Simulation summary

an isolated pair of neutral H and P atoms, lowest electronic state found, classical scattering by the repulsive part of the potential, by centre-of-mass energy; scalar-relativistic PBE0 (remark: not checked against measurements); σ$_{m}$ at 100 eV 0.729 Å²; σ$_{m}$ at 300 eV 0.268 Å²; σ$_{m}$ at 1000 eV 0.0736 Å²; σ$_{m}$ at 3000 eV 0.0186 Å²
adsorbed Mo(NH$_{3}$)(CO) on β-phase Mo$_{2}$N(001) with a mixed Mo–N termination; rev-vdW-DF2; d(Mo_ads–N_surf), shortest 2.03 Å; shortest Mo(adsorbate)–Mo(surface) bond length 2.31 Å; d(C_ads–Mo_surf), shortest 1.97 Å; Mo–C bond distance in the adsorbate 2.17 Å; Mo–O bond distance in the adsorbate 2.37 Å; C–O bond distance in the adsorbate 1.23 Å
gas-phase dissociative electron attachment e⁻ + Ta(iPr)F4 → Ta(iPr)F3 + F⁻; B2GP-PLYP-D3(BJ)//ωB97X-D3(BJ) (remark: not checked against measurements); thermochemical threshold E$_{th}$(0 K) 2.75 eV
HfSi$_{2}$ (space group Cmcm, no. 63), Hf_Si-V_Si pair; GGA-PBEsol (remark: not checked against measurements); pairing energy for Si vacancy and Hf on Si's site (energy released on pairing) 0.28 eV